a collision-limit estimate on ωB97M-V//PBE0-D3(BJ) run on the gas-phase reaction Ge(OtBu)4 → Ge(OtBu)3 + OtBu (remark: not checked against measurements) finished: upper-bound log10 k(p→∞) at 200 °C, with k in s⁻¹ = -22.1, upper-bound log10 k(p→∞) at 300 °C, with k in s⁻¹ = -14.5, upper-bound log10 k(p→∞) at 400 °C, with k in s⁻¹ = -9.1